Q: What does rev-vdW-DF2 give for BiPh3 adsorbed on bare Cu(111) (coverage 0.67 per nm², intact) (remark: at best metastable, as a reacted form is lower in r2SCAN+rVV10)?
A: The minimum Bi-Cu distance between adsorbate Bi and surface Cu is 2.67 Å.